Relaxed structures from a DFT study of Zr(NMe2)4 adsorbed on bare In0.5Ga0.5As(110)

They can include metastable forms and reference structures, such as a clean host or a free molecule. Learned potentials proposed many of the starting structures, and made any amorphous part.

A slab (As40C8Ga20H24In20N4Zr), relaxed in r2SCAN+rVV10 with the first 32 atoms held:
117
Lattice="14.3476 0 0 -4.7253 13.5471 0 0 0 33" pbc="T T F"
As 2.444 0.86 5
As 12.024 4.247 5
As 7.255 7.634 5
As 2.487 11.021 5
As 9.668 0.518 5.185
As 4.9 3.905 5.185
As 0.132 7.292 5.185
As 9.711 10.679 5.185
In 9.822 3.061 5.726
In 5.054 6.448 5.726
In 0.286 9.835 5.726
In -4.482 13.222 5.726
Ga 2.691 3.124 5.833
Ga -2.077 6.511 5.833
Ga 7.503 9.898 5.833
Ga 2.734 13.285 5.833
As 5.932 0.875 7.337
In 13.05 3.345 7.277
As 1.163 4.262 7.337
In 8.282 6.731 7.277
As 10.743 7.649 7.337
In 3.514 10.118 7.277
As 5.975 11.035 7.337
In -1.255 13.505 7.277
Ga 5.899 3.35 7.38
Ga 1.131 6.737 7.38
Ga 10.71 10.124 7.38
Ga 5.942 13.51 7.38
As 13.013 0.725 7.492
As 8.245 4.112 7.492
As 3.476 7.498 7.492
As -1.292 10.885 7.492
As 9.536 0.843 9.429
As 4.798 4.209 9.438
As -0.033 7.636 9.384
As 9.617 10.968 9.449
As 2.29 0.646 9.545
In 2.346 3.266 9.457
Ga 9.475 3.327 9.494
As 11.833 4.102 9.512
Ga 4.759 6.698 9.462
In 11.855 6.724 9.538
As 7.124 7.447 9.546
Ga -0.087 10.117 9.536
In 7.154 10.069 9.468
As 2.283 10.857 9.515
Ga 9.542 13.449 9.464
In 2.35 13.479 9.496
As 13.061 0.867 11.39
As 3.572 7.632 11.408
Ga 13.022 3.32 11.532
As 8.334 4.237 11.512
In 1.151 6.683 11.5
Ga 3.465 10.091 11.543
As 1.029 4.079 11.56
Ga 8.314 6.717 11.624
As 5.807 10.873 11.562
As -1.198 10.959 11.61
Ga -1.274 13.428 11.624
As 5.798 0.691 11.665
In 5.875 3.323 11.702
In 10.662 10.085 11.734
In 5.896 13.488 11.667
As 10.675 7.441 11.759
Ga 2.59 3.072 13.094
Ga 7.346 9.845 13.102
Ga 2.67 13.155 13.143
In 9.857 3.048 13.246
In 5.019 6.488 13.203
In -4.516 13.355 13.182
Ga 12.119 6.375 13.527
In 0.252 9.893 13.542
As 2.555 0.749 13.773
As 12.238 3.937 13.758
As 0.055 7.282 13.755
As 7.337 7.505 13.774
As 2.7 10.812 13.753
As 9.353 10.921 13.921
As 9.45 0.587 13.966
As 4.64 4.032 13.957
H 9.903 8.085 14.47
H -3.047 9.051 14.873
C 10.684 8.208 15.225
H -2.263 11.203 15.217
N 11.498 7.002 15.385
H -0.818 12.201 15.405
H 9.827 5.726 15.666
N -0.511 10.129 15.733
C -1.349 11.329 15.804
H -0.702 5.313 16.207
C 10.759 6.007 16.171
H 10.198 8.494 16.16
H 1.04 5.148 16.304
H 11.357 5.106 16.308
Zr -1.085 8.046 16.286
H 1.22 11.218 16.339
H 1.356 9.479 16.507
C 0.657 10.317 16.607
H -1.629 11.564 16.837
C 0.158 5.49 16.865
H 10.505 6.421 17.154
N 0.271 6.889 17.23
H -3.25 10.14 17.238
H 2.352 6.965 17.565
H 0.347 10.408 17.658
H 0.033 4.852 17.751
N -2.065 8.573 18.039
C 1.401 7.15 18.086
C -3.064 9.621 18.177
H 1.395 8.184 18.434
H 10.324 9.212 18.528
H -2.748 10.37 18.917
H 1.383 6.5 18.972
H -1.146 7.133 19.266
C -1.885 7.929 19.33
H 11.518 7.496 19.69
H -1.558 8.652 20.092

A slab (As40C8Ga20H24In20N4Zr), relaxed in r2SCAN+rVV10 with the first 32 atoms held:
117
Lattice="14.3476 0 0 -4.7253 13.5471 0 0 0 33" pbc="T T F"
As 2.444 0.86 5
As 12.024 4.247 5
As 7.255 7.634 5
As 2.487 11.021 5
As 9.668 0.518 5.185
As 4.9 3.905 5.185
As 0.132 7.292 5.185
As 9.711 10.679 5.185
In 9.822 3.061 5.726
In 5.054 6.448 5.726
In 0.286 9.835 5.726
In -4.482 13.222 5.726
Ga 2.691 3.124 5.833
Ga -2.077 6.511 5.833
Ga 7.503 9.898 5.833
Ga 2.734 13.285 5.833
As 5.932 0.875 7.337
In 13.05 3.345 7.277
As 1.163 4.262 7.337
In 8.282 6.731 7.277
As 10.743 7.649 7.337
In 3.514 10.118 7.277
As 5.975 11.035 7.337
In -1.255 13.505 7.277
Ga 5.899 3.35 7.38
Ga 1.131 6.737 7.38
Ga 10.71 10.124 7.38
Ga 5.942 13.51 7.38
As 13.013 0.725 7.492
As 8.245 4.112 7.492
As 3.476 7.498 7.492
As -1.292 10.885 7.492
As 9.569 0.821 9.439
As 4.727 4.238 9.389
As 0.046 7.586 9.45
As 9.577 11.006 9.427
As 2.249 0.717 9.51
Ga 9.538 3.31 9.457
Ga 4.683 6.718 9.516
In 11.937 6.679 9.454
As 7.047 7.468 9.511
Ga -0.038 10.07 9.471
In 7.117 10.09 9.497
As 2.333 10.818 9.542
In 2.385 13.44 9.466
Ga 9.514 13.49 9.496
In 2.257 3.344 9.566
As 11.905 4.059 9.553
As 8.343 4.243 11.393
As -1.233 11.029 11.41
As 13.097 0.852 11.515
In 5.92 3.308 11.514
Ga 8.25 6.701 11.525
As 10.572 7.502 11.523
Ga -1.294 13.493 11.536
As 5.789 0.699 11.573
As 3.563 7.568 11.564
Ga 3.494 10.036 11.61
Ga 13.078 3.331 11.65
In 1.072 6.68 11.734
In 10.671 10.115 11.664
As 5.844 10.845 11.671
In 5.915 13.477 11.704
As 1.098 4.048 11.819
Ga 12.055 6.437 13.073
Ga 7.463 9.777 13.141
Ga 2.619 13.209 13.097
In 9.761 3.085 13.2
In 0.234 9.909 13.2
In -4.438 13.233 13.25
In 5.086 6.565 13.455
Ga 2.596 3.055 13.595
As 7.521 7.431 13.744
As 2.662 0.585 13.759
As 4.863 3.952 13.78
As 12.063 4.119 13.778
As 2.588 10.877 13.769
As -0.281 7.461 13.914
As 9.392 0.629 13.956
As 9.51 10.766 13.966
H 2.65 8.13 14.422
H 2.15 6.551 14.973
H 0.487 4.835 15.098
H 0.118 3.129 15.35
C 2.752 7.431 15.259
N 2.17 3.624 15.535
N 4.142 7.057 15.506
H 4.776 9.075 15.615
C 0.75 3.957 15.692
H 2.288 7.889 16.137
C 4.848 8.143 16.188
H 1.861 1.652 16.293
H 3.527 2.197 16.336
Zr 3.813 5.034 16.27
H 5.904 7.898 16.304
H 5.727 2.366 16.435
C 2.492 2.529 16.468
H 7.227 3.288 16.494
H 0.503 4.155 16.739
C 6.271 3.115 17.01
N 5.513 4.341 17.111
H 1.057 6.397 17.105
H 4.409 8.324 17.178
H 7.166 5.653 17.316
H 2.343 2.857 17.506
C 6.24 5.372 17.835
H 6.496 2.704 18.004
N 2.778 5.531 17.996
H 5.629 6.274 17.951
C 1.493 6.206 18.086
H 1.584 7.169 18.608
H 0.771 5.602 18.654
H 6.504 5.036 18.847
H 4.17 4.649 19.31
C 3.225 5.189 19.338
H 2.486 4.551 19.845
H 3.351 6.087 19.96

A slab (As40C8Ga20H24In20N4Zr), relaxed in r2SCAN+rVV10 with the first 32 atoms held:
117
Lattice="14.3476 0 0 -4.7253 13.5471 0 0 0 33" pbc="T T F"
As 2.444 0.86 5
As 12.024 4.247 5
As 7.255 7.634 5
As 2.487 11.021 5
As 9.668 0.518 5.185
As 4.9 3.905 5.185
As 0.132 7.292 5.185
As 9.711 10.679 5.185
In 9.822 3.061 5.726
In 5.054 6.448 5.726
In 0.286 9.835 5.726
In -4.482 13.222 5.726
Ga 2.691 3.124 5.833
Ga -2.077 6.511 5.833
Ga 7.503 9.898 5.833
Ga 2.734 13.285 5.833
As 5.932 0.875 7.337
In 13.05 3.345 7.277
As 1.163 4.262 7.337
In 8.282 6.731 7.277
As 10.743 7.649 7.337
In 3.514 10.118 7.277
As 5.975 11.035 7.337
In -1.255 13.505 7.277
Ga 5.899 3.35 7.38
Ga 1.131 6.737 7.38
Ga 10.71 10.124 7.38
Ga 5.942 13.51 7.38
As 13.013 0.725 7.492
As 8.245 4.112 7.492
As 3.476 7.498 7.492
As -1.292 10.885 7.492
As 9.566 0.821 9.438
As 4.735 4.247 9.385
As 0.037 7.579 9.449
As 9.579 11.002 9.429
As 2.253 0.714 9.512
In 2.275 3.336 9.538
Ga 9.526 3.31 9.462
As 11.891 4.06 9.546
Ga 4.68 6.729 9.539
In 11.921 6.682 9.469
As 7.05 7.468 9.516
Ga -0.037 10.06 9.464
In 7.118 10.09 9.497
As 2.333 10.803 9.546
In 2.389 13.424 9.457
Ga 9.518 13.486 9.493
As 8.339 4.244 11.409
As -1.243 11.023 11.39
As 13.1 0.849 11.511
In 5.919 3.292 11.5
Ga 8.23 6.702 11.546
Ga -1.282 13.476 11.53
As 5.797 0.687 11.561
Ga 13.081 3.329 11.624
As 10.575 7.484 11.565
As 3.57 7.569 11.614
Ga 3.493 10.038 11.625
In 1.083 6.697 11.735
In 10.664 10.098 11.668
As 5.839 10.85 11.665
In 5.916 13.481 11.701
As 1.094 4.053 11.757
Ga -2.233 6.456 13.104
Ga 7.435 9.766 13.144
Ga 2.634 13.227 13.097
In 9.787 3.099 13.204
In 0.252 9.965 13.183
In -4.451 13.205 13.244
Ga 2.535 2.982 13.523
In 5.016 6.502 13.553
As 2.656 0.545 13.754
As 4.818 3.891 13.752
As 12.105 4.116 13.774
As 7.466 7.423 13.757
As 2.599 10.902 13.777
As -0.225 7.531 13.923
As 9.408 0.643 13.957
As 9.491 10.745 13.966
H 0.323 4.699 14.474
H 1.726 5.657 14.876
C 1.106 4.815 15.227
H 2.521 7.816 15.275
N 1.914 3.605 15.38
H 3.978 8.798 15.458
H 0.244 2.324 15.656
N 4.268 6.718 15.757
C 3.443 7.926 15.852
H 4.106 1.878 16.157
C 1.174 2.609 16.164
H 0.625 5.101 16.164
H 1.775 1.711 16.305
H 5.848 1.742 16.301
Zr 3.682 4.633 16.289
H 6.023 7.774 16.358
H 6.13 6.032 16.513
C 5.446 6.881 16.623
C 4.944 2.059 16.841
H 3.177 8.15 16.892
H 0.915 3.024 17.145
N 5.022 3.454 17.231
H 1.541 6.733 17.27
H 4.806 1.406 17.713
H 7.086 3.553 17.662
H 5.145 6.969 17.677
N 2.701 5.137 18.047
C 6.11 3.719 18.14
C 1.714 6.194 18.2
H 6.073 4.749 18.498
H 0.747 5.79 18.536
H 6.059 3.06 19.018
H 2.034 6.926 18.957
H 3.576 3.647 19.248
C 2.853 4.457 19.324
H 1.895 4.035 19.661
H 3.185 5.154 20.108

A slab (As40C8Ga20H24In20N4Zr), relaxed in r2SCAN+rVV10 with the first 32 atoms held:
117
Lattice="14.3476 0 0 -4.7253 13.5471 0 0 0 33" pbc="T T F"
As 2.444 0.86 5
As 12.024 4.247 5
As 7.255 7.634 5
As 2.487 11.021 5
As 9.668 0.518 5.185
As 4.9 3.905 5.185
As 0.132 7.292 5.185
As 9.711 10.679 5.185
In 9.822 3.061 5.726
In 5.054 6.448 5.726
In 0.286 9.835 5.726
In -4.482 13.222 5.726
Ga 2.691 3.124 5.833
Ga -2.077 6.511 5.833
Ga 7.503 9.898 5.833
Ga 2.734 13.285 5.833
As 5.932 0.875 7.337
In 13.05 3.345 7.277
As 1.163 4.262 7.337
In 8.282 6.731 7.277
As 10.743 7.649 7.337
In 3.514 10.118 7.277
As 5.975 11.035 7.337
In -1.255 13.505 7.277
Ga 5.899 3.35 7.38
Ga 1.131 6.737 7.38
Ga 10.71 10.124 7.38
Ga 5.942 13.51 7.38
As 13.013 0.725 7.492
As 8.245 4.112 7.492
As 3.476 7.498 7.492
As -1.292 10.885 7.492
As 9.536 0.842 9.429
As 4.798 4.208 9.438
As -0.033 7.635 9.384
As 9.618 10.967 9.45
As 2.291 0.645 9.545
In 2.346 3.265 9.457
Ga 9.476 3.327 9.494
As 11.833 4.101 9.512
Ga 4.76 6.698 9.461
In 11.854 6.724 9.539
As 7.125 7.447 9.546
Ga -0.087 10.117 9.537
In 7.155 10.069 9.468
As 2.283 10.856 9.515
Ga 9.542 13.448 9.464
In 2.35 13.478 9.496
As 13.062 0.866 11.391
As 3.574 7.632 11.409
Ga 13.022 3.319 11.532
As 8.334 4.237 11.512
In 1.153 6.681 11.497
Ga 3.465 10.091 11.543
As 1.029 4.077 11.56
Ga 8.314 6.717 11.625
As 5.809 10.873 11.563
As -1.197 10.959 11.612
Ga -1.274 13.427 11.625
As 5.798 0.691 11.665
In 5.875 3.322 11.701
In 10.663 10.085 11.735
In 5.897 13.487 11.668
As 10.675 7.441 11.761
Ga 2.591 3.071 13.095
Ga 7.347 9.844 13.103
Ga 2.67 13.155 13.143
In 9.856 3.048 13.246
In 5.02 6.488 13.204
In -4.516 13.353 13.183
Ga 12.119 6.373 13.528
In 0.253 9.893 13.546
As 0.055 7.281 13.75
As 2.556 0.746 13.775
As 12.238 3.936 13.757
As 7.338 7.505 13.774
As 2.702 10.812 13.753
As 9.355 10.919 13.923
As 9.45 0.587 13.966
As 4.641 4.032 13.957
H 9.904 8.083 14.489
H -3.041 9.047 14.876
C 10.693 8.206 15.235
H -2.253 11.199 15.246
N 11.505 6.999 15.389
H -0.804 12.194 15.425
H 9.837 5.719 15.675
N -0.499 10.119 15.745
C -1.334 11.321 15.826
H -0.667 5.291 16.183
C 10.77 6.003 16.177
H 10.217 8.494 16.175
H 1.077 5.141 16.29
H 11.371 5.103 16.312
Zr -1.072 8.034 16.288
H 1.241 11.199 16.343
H 1.37 9.459 16.506
C 0.675 10.3 16.612
C 0.187 5.471 16.847
H -1.605 11.553 16.863
H 10.519 6.416 17.16
N 0.284 6.868 17.222
H -3.22 10.125 17.271
H 2.36 6.958 17.592
H 0.062 4.826 17.728
H 0.371 10.389 17.665
C 1.399 7.133 18.098
N -2.039 8.545 18.052
C -3.032 9.597 18.205
H 1.379 8.165 18.45
H 10.356 9.19 18.557
H -2.708 10.339 18.95
H 1.371 6.479 18.981
H -1.128 7.084 19.259
C -1.859 7.887 19.335
H 11.541 7.46 19.695
H -1.521 8.599 20.103

A slab (As40C8Ga20H24In20N4Zr), relaxed in r2SCAN+rVV10 with the first 32 atoms held:
117
Lattice="14.3476 0 0 -4.7253 13.5471 0 0 0 33" pbc="T T F"
As 2.444 0.86 5
As 12.024 4.247 5
As 7.255 7.634 5
As 2.487 11.021 5
As 9.668 0.518 5.185
As 4.9 3.905 5.185
As 0.132 7.292 5.185
As 9.711 10.679 5.185
In 9.822 3.061 5.726
In 5.054 6.448 5.726
In 0.286 9.835 5.726
In -4.482 13.222 5.726
Ga 2.691 3.124 5.833
Ga -2.077 6.511 5.833
Ga 7.503 9.898 5.833
Ga 2.734 13.285 5.833
As 5.932 0.875 7.337
In 13.05 3.345 7.277
As 1.163 4.262 7.337
In 8.282 6.731 7.277
As 10.743 7.649 7.337
In 3.514 10.118 7.277
As 5.975 11.035 7.337
In -1.255 13.505 7.277
Ga 5.899 3.35 7.38
Ga 1.131 6.737 7.38
Ga 10.71 10.124 7.38
Ga 5.942 13.51 7.38
As 13.013 0.725 7.492
As 8.245 4.112 7.492
As 3.476 7.498 7.492
As -1.292 10.885 7.492
As 9.567 0.822 9.439
As 4.731 4.251 9.373
As 0.037 7.58 9.45
As 9.58 11.003 9.429
As 2.255 0.715 9.515
In 2.272 3.338 9.543
Ga 9.532 3.312 9.461
As 11.895 4.061 9.547
Ga 4.681 6.731 9.538
In 11.921 6.683 9.469
As 7.051 7.469 9.518
Ga -0.038 10.062 9.465
In 7.119 10.091 9.497
As 2.333 10.804 9.544
In 2.39 13.423 9.456
Ga 9.519 13.488 9.494
As 8.351 4.244 11.41
As -1.241 11.026 11.394
As 13.102 0.851 11.512
In 5.934 3.289 11.467
Ga -1.283 13.48 11.538
As 5.799 0.687 11.56
Ga 13.083 3.331 11.625
Ga 8.23 6.703 11.55
As 10.572 7.487 11.563
As 3.567 7.574 11.612
Ga 3.494 10.041 11.623
In 1.08 6.695 11.735
In 10.666 10.102 11.668
As 5.841 10.849 11.667
In 5.919 13.481 11.702
As 1.095 4.051 11.769
Ga -2.236 6.459 13.101
Ga 7.439 9.768 13.148
Ga 2.636 13.231 13.096
In 9.794 3.101 13.212
In 0.255 9.962 13.185
In -4.447 13.211 13.247
Ga 2.545 2.982 13.537
In 5.02 6.514 13.546
As 4.819 3.901 13.697
As 2.661 0.546 13.768
As 12.114 4.121 13.777
As 7.468 7.425 13.765
As 2.601 10.905 13.775
As -0.229 7.528 13.921
As 9.411 0.643 13.959
As 9.494 10.749 13.967
H 0.348 4.726 14.584
H 1.833 5.635 14.759
C 1.215 4.864 15.237
H 2.428 7.667 15.205
N 1.976 3.623 15.404
H 3.788 8.764 15.466
H 0.203 2.495 15.674
N 4.241 6.711 15.754
C 3.311 7.843 15.823
H 7.127 2.941 15.945
H 5.176 1.487 16.067
C 1.166 2.668 16.17
H 0.841 5.245 16.192
H 1.681 1.71 16.254
Zr 3.818 4.6 16.285
H 5.942 7.864 16.334
H 6.086 6.148 16.643
C 5.375 6.981 16.651
H 3.711 2.067 16.865
C 4.81 2.069 16.925
N 5.331 3.422 16.92
C 6.771 3.438 16.863
H 7.16 4.457 16.864
H 2.982 8.027 16.853
H 0.97 3.059 17.174
H 1.646 6.496 17.592
H 7.21 2.909 17.72
H 5.029 7.14 17.681
H 5.067 1.537 17.85
N 2.964 4.933 18.142
C 1.915 5.887 18.455
H 1.001 5.385 18.809
H 4.134 3.513 19.163
H 2.234 6.571 19.254
C 3.318 4.207 19.352
H 2.458 3.643 19.743
H 3.634 4.898 20.146

The free adsorbate (C8H24N4Zr), relaxed in r2SCAN+rVV10:
37
C8H24N4Zr
Zr -0.001 -0.001 0.008
C 1.686 -2.711 -0.369
N 1.498 -1.396 0.194
C 2.638 -0.959 0.973
H 2.563 -2.75 -1.034
H 1.842 -3.469 0.413
H 0.811 -3.003 -0.953
H 2.825 -1.618 1.834
H 2.474 0.052 1.369
H 3.562 -0.928 0.375
C 0.575 3.14 -0.104
N 0.763 1.806 -0.622
C 1.724 1.769 -1.704
H -0.143 3.134 0.718
H 1.516 3.568 0.277
H 0.2 3.828 -0.877
H 2.71 2.149 -1.396
H 1.396 2.372 -2.564
H 1.868 0.743 -2.061
C -2.242 -1.739 -0.998
N -1.337 -0.683 -1.403
C -1.6 -0.225 -2.746
H -2.036 -2.054 0.032
H -2.147 -2.628 -1.638
H -3.295 -1.419 -1.038
H -0.91 0.577 -3.018
H -1.486 -1.035 -3.482
H -2.625 0.165 -2.852
C -0.624 -0.276 3.147
N -0.921 0.238 1.832
C -2.156 0.993 1.8
H 0.308 -0.846 3.132
H -0.514 0.532 3.886
H -1.419 -0.943 3.516
H -2.368 1.347 0.782
H -3.02 0.39 2.119
H -2.115 1.88 2.45
